Simulation summary

Crystal	Symmetry	Functional	Electron MFP at 300 K from r²SCAN [nm]
Li₄PdPt₃H₄	No. 123	phonons alone in r²SCAN, at 300 K	28.9